First-principles data

Compound & Space group & Case & Functional & Remark & Energy of formation [eV] \\
\hline
Nb6PdTa & I4/mmm, no. 139 & neutral antisite Pd on the Ta sublattice, 32-atom cell, from the pure elements & r2SCAN & - & -0.57 \\
Al2BGa4P7 & R3m, no. 160 & neutral antisite B on the P sublattice (site 1 of 7), 56-atom cell, from the pure elements & HSE06 & doubtful & 3.27 \\